First-principles data

Crystal & Symmetry & Method & Remark & Result \\
\hline
Fr$_2$SnH$_6$ & P-3m1, #164 & RS-DDH & - & calculated band gap 3.02 eV \\
TaW2AlC2 & P63/mmc & LAK & doubtful: it includes the strain energy of another functional's geometry & formation energy -0.18 eV per atom \\
BaRhO6I & P312 & PBEsol & - & shear modulus (Hill average) 38.41 GPa; Young's modulus (Hill average) 101.6 GPa; elastic constant C11 186.2 GPa; elastic constant C12 100.5 GPa; elastic constant C13 55.36 GPa; elastic constant C33 113.2 GPa \\
Ag$_2$ReF$_6$ & P-3m1, #164 & AM05 & - & magnetic moment 0.33 μB per atom \\